rhombohedral Ra₅Pb₂Po₂Te₂ (R3̄m) was studied in r2SCAN, where its volume equals 46.9 Å³ per atom.

Within r2SCAN, hexagonal RbN (P6̄2m) is found to have a volume of 23.6 Å³ per atom.

NiSiO3 (P-62m) (no spin) was studied in r²SCAN+U+rVV10, where its volume equals 12.8 Å³ per atom.

monoclinic GaNbSbO₅ (P2₁/c) was studied in r²SCAN+rVV10, where its volume equals 13.0 Å³ per atom.